compound, symmetry, functional, result, measured
PaYGe2O8, "I-4m2, #119", r2SCAN, me* 35.00 m_e, -
CdTlNaCl6, "P-31c, #163", r²SCAN+rVV10, Vzz(Cd) 0.79 ×10²¹ V/m²; asymmetry parameter η of the Cd EFG tensor 0.00; Vzz(Cl) -11.8 ×10²¹ V/m²; asymmetry parameter η of the Cl EFG tensor 0.85; Cl quadrupolar coupling magnitude 23.4 MHz; highest NQR transition frequency for Cl 13.0 MHz, -
Ga3PtNa3O8, "R-3m, #166", r2SCAN, Pt 5d orbital occupancy per atom 7.7; DOS-weighted average of E − E_VBM over occupied Pt 5d states -3.14 eV; Ga 4s orbital occupancy per atom 0.6; DOS-weighted average of E − E_VBM over occupied Ga 4s states -5.53 eV; Ga 4p orbital occupancy per atom 0.7; DOS-weighted average of E − E_VBM over occupied Ga 4p states -3.79 eV, -
TiFeLu2O6, "P-1, #2", r²SCAN+U shifted to the HSE06 gap, calculated energy difference ΔE (absorption onset minus band gap) 0.07 eV; direct-transition absorption onset at α = 10 × 10⁴ cm⁻¹ 3.94 eV; optical absorption coefficient for vertical transitions at a wavelength of 589 nm 0.00 per μm; ideal solar cell efficiency for a 0.5 μm thick absorber with direct absorption only 7.8 %, -
Pt2Pd9Rh, "P4/mmm, #123", r2SCAN, "ħω_p 5.91 eV; Fermi-surface rms average of vF 3.87 ×10⁵ m/s; electrical resistivity times electron MFP 6.83 ×10⁻¹⁶ Ω m²; ħω_p,min 5.66 eV; maximum plasma frequency 6.04 eV; resistivity–mean free path product along the best axis 6.54 ×10⁻¹⁶ Ω m²", -
TlBSe3, "Cc, #9", r2SCAN, Vzz(Tl) 4.33 ×10²¹ V/m²; asymmetry parameter η of the Tl EFG tensor 0.93; Vzz(B) -0.31 ×10²¹ V/m²; asymmetry parameter η of the B EFG tensor 0.52; B quadrupolar coupling magnitude 0.303 MHz; highest NQR transition frequency for B 0.158 MHz, -
C8H8F6N2O4S2, Cc, r²SCAN+rVV10, ΔHf -0.70 eV per atom, -
Co2MgLa6, "C2/m, #12", r2SCAN, La–Co nearest-neighbor distance 2.31 Å; La–Mg nearest-neighbor distance 3.45 Å, -
YCsTe4, "P4/nbm, #125", HSE06, calculated band-gap energy 0.69 eV, -
CaSr2P2, "Ibam, #72", r²SCAN+rVV10, Ca quadrupolar coupling magnitude 2.20 MHz; highest NQR transition frequency for Ca 0.422 MHz; Vzz(P) -1.19 ×10²¹ V/m²; asymmetry parameter η of the P EFG tensor 0.06, -
CaRh6Ge3Si, P-6m2, r2SCAN, Rh–Si nearest-neighbor distance 2.44 Å; Rh–Ge nearest-neighbor distance 2.47 Å; Ca–Ge nearest-neighbor distance 3.08 Å, -
Sc5SiS5, "C2/m, #12", r2SCAN, electronic DOS at the Fermi energy 0.21 per eV per atom, -
Li2CaIrCl8, P-1, r²SCAN+rVV10, energy separation to the next valence band of the same spin 0.03 eV, -
Sc2NiGeO6, "R3, #146", r²SCAN+U, energy separation to the next valence band of the same spin 0.00 eV, -
γ-ferric oxyhydroxide, "Cmc2_1, #36", r²SCAN+U+rVV10, rate of change of the band gap with pressure -14.1 meV/GPa; calculated ∂Eg/∂(ln V) 1.26 eV; calculated slope of the minimum direct gap vs. ln(V/V0) 1.12 eV; d(log moment)/d(log volume) 0.04; bulk modulus (K) 89.6 GPa, "FeO(OH) (goethite, Pnma): bulk modulus = 120 GPa (298 K, second-order Birch-Murnaghan fit, K' fixed at 4, diamond anvil cell XRD)"
sodalite-type Li4Be3P3O12Cl, -, r2SCAN, me* 0.57 m_e, -
C14H30O22S2Zn, "P-1, #2", HSE06, calculated minimum direct band gap 3.87 eV; calculated Eg^SOC 3.87 eV, -
Al3PtMg, "P2_1/m, #11", r2SCAN, elastic modulus c11 139 GPa; elastic modulus c12 78.3 GPa; elastic modulus c13 74.3 GPa; elastic modulus c22 72.9 GPa; elastic modulus c23 83.3 GPa; elastic modulus c33 141 GPa, -
Ni2Rb2PoO6, "C2/m, #12", r²SCAN+U shifted to the HSE06 gap, refractive index in the long-wavelength limit 1.96; high-frequency dielectric constant 3.84; RI at 589 nm 2.03; zero-frequency electronic birefringence Δn(0) 0.159; double refraction for 589 nm light 0.188; direct-transition absorption onset at α = 1 × 10⁴ cm⁻¹ 3.13 eV, -
Ga8Cu4Ca, "I4/mmm, #139", r2SCAN, Cu quadrupolar coupling magnitude 9.13 MHz; highest NQR transition frequency for Cu 4.63 MHz, -
NiCuF4, "P2_1/c, #14", r²SCAN+U, ΔHf -2.09 eV per atom, -
La2TaRh3Ge4, P-4m2, r2SCAN, Vzz(La) 3.13 ×10²¹ V/m²; asymmetry parameter η of the La EFG tensor 0.71; La quadrupolar coupling magnitude 15.6 MHz; highest NQR transition frequency for La 3.16 MHz; Vzz(Ta) 4.67 ×10²¹ V/m²; asymmetry parameter η of the Ta EFG tensor 0.00, -
ordered Ba0.75Ca0.25F2, "I4/mmm, #139", r2SCAN, Ba 5p orbital occupancy per atom 5.9; DOS-weighted average of E − E_VBM over occupied Ba 5p states -8.16 eV; F 2p orbital occupancy per atom 5.8; DOS-weighted average of E − E_VBM over occupied F 2p states -0.80 eV, -
Cu3YBa2O6F, "Pmmm, #47", r²SCAN+U, O 2p orbital occupancy per atom 5.2; DOS-weighted average of E − E_VBM over occupied O 2p states -2.27 eV; F 2p orbital occupancy per atom 5.7; DOS-weighted average of E − E_VBM over occupied F 2p states -5.61 eV, -